{"compound": "CuAlTeSe", "space_group": "I212121", "system": "(101)-oriented surface, Cu-terminated, with Te beneath, from the bulk band edges", "method": "HSE06", "IP [eV]": 5.54}
{"compound": "C5H9CdClN2S3", "space_group": "P-1", "system": "(-111)-oriented surface, terminated by 3 H, with H beneath, from the bulk band edges", "method": "r2SCAN+rVV10", "IP [eV]": 6.19}
{"compound": "RbSm(CO3)2", "space_group": "C2/c", "system": "(11-1) surface, ending in SmCO3 over O, from the bulk band edges", "method": "r²SCAN", "remark": "4f levels left out", "IP [eV]": 6.03}
{"compound": "AgNbO(SeO3)2", "space_group": "Cmcm", "system": "(110)-oriented surface, O-terminated, with half a layer of Ag, Se and 3 O beneath, from the bulk band edges", "method": "HSE06", "IP [eV]": 6.93}
{"compound": "platinum selenide PtSe", "space_group": "P42/mmc", "system": "(100)-oriented surface, terminated by half a layer of PtSe2, with Pt beneath, from the bulk band edges", "method": "HSE06", "IP [eV]": 6.22}
{"compound": "K-Au-Bi compound K2AuBi", "space_group": "Cmcm", "system": "(100)-oriented surface, K-terminated, with AuBi beneath, from the bulk band edges", "method": "HSE06", "IP [eV]": 2.14}
{"compound": "strontium tin selenide Sr4SnSe5", "space_group": "I4", "system": "(130)-oriented surface, Sr4SnSe5-terminated, with Sr4SnSe5 beneath, from the bulk band edges", "method": "r2SCAN+rVV10", "IP [eV]": 4.21}
{"compound": "tetragonal spinel manganese orthotitanate", "system": "(100)-oriented surface, terminated by half a layer of O, with 2 Mn beneath, from the bulk band edges", "method": "r2SCAN+U", "IP [eV]": 4.20}
{"compound": "indium gallium oxide InGa3O6", "space_group": "P-1", "system": "(011)-oriented surface, Ga-terminated, with O beneath, from the bulk band edges", "method": "r²SCAN", "IP [eV]": 8.24}
{"compound": "chalcopyrite BeSiAs2", "space_group": "I-42d", "system": "(001) surface, ending in half a plane of As over BeSi, from the bulk band edges", "method": "r²SCAN", "IP [eV]": 5.61}
{"compound": "cubic strontium germanate", "system": "(110)-oriented surface, terminated by half a layer of O, with SrGeO beneath, from the bulk band edges", "method": "HSE06", "IP [eV]": 8.13}
{"compound": "scandium(III) telluride", "space_group": "P21/m", "system": "(10-1)-oriented surface, Te-terminated, with Te and Sc beneath, from the bulk band edges", "method": "r2SCAN+rVV10", "IP [eV]": 5.13}
{"compound": "mercury cadmium oxide HgCdO2", "space_group": "R-3m", "system": "(01-12)-oriented surface, O-terminated, with HgCd beneath, from the bulk band edges", "method": "HSE06", "IP [eV]": 6.27}
{"compound": "Be5Te3Se2", "space_group": "I-4m2", "system": "(001) surface, ending in half a plane of Be over Se, Be and Te, from the bulk band edges", "method": "HSE06", "IP [eV]": 5.64}
{"compound": "iron trialuminide", "space_group": "P42/mnm", "system": "(101)-oriented surface, terminated by half a layer of Al, with Al and Al beneath, from the bulk band edges", "method": "HSE06", "IP [eV]": 4.31}
{"compound": "ScOI", "space_group": "C2/m", "system": "(100) surface, ending in I over I and 2 Sc, from the bulk band edges", "method": "r2SCAN+rVV10", "IP [eV]": 6.03}
{"compound": "C21H13CdNO4", "space_group": "P-1", "system": "(1-10)-oriented surface, terminated by O (out of O2H), with 2 H, CH, OH (out of O2H) and H beneath, from the bulk band edges", "method": "HSE06", "IP [eV]": 6.82}
{"compound": "lanthanum iridium oxide La6IrO12", "space_group": "R-3", "system": "(0001)-oriented surface, terminated by 3 O, with 3 O and 3 La beneath, from the bulk band edges", "method": "HSE06", "IP [eV]": 6.24}
{"compound": "orthorhombic BaCu2S2", "system": "(001)-oriented surface, CuS-terminated, with Cu beneath, from the bulk band edges", "method": "r²SCAN", "IP [eV]": 4.23}
{"compound": "trititanium pentoxide", "space_group": "P2/c", "system": "(100)-oriented surface, O-terminated, with Ti and O beneath, from the bulk band edges", "method": "r2SCAN+U", "IP [eV]": 4.16}
{"compound": "lanthanum bismuth oxide La3BiO7", "space_group": "Cmcm", "system": "(110)-oriented surface, terminated by half a layer of O, with 3 O beneath, from the bulk band edges", "method": "HSE06", "IP [eV]": 6.43}
{"compound": "orthorhombic Bi2Se3", "space_group": "Pnma", "system": "(100) surface, ending in Se over Bi, from the bulk band edges", "method": "r2SCAN+rVV10", "IP [eV]": 5.49}
{"compound": "rubidium terbium sulfide RbTbS2", "space_group": "R-3m", "system": "(0001)-oriented surface, terminated by half a layer of Rb, with S beneath, from the bulk band edges", "method": "HSE06", "remark": "4f levels left out", "IP [eV]": 2.22}
{"compound": "BeSiSb2", "space_group": "I-42d", "system": "(101)-oriented surface, terminated by half a layer of Sb, with Be beneath, from the bulk band edges", "method": "HSE06", "IP [eV]": 4.57}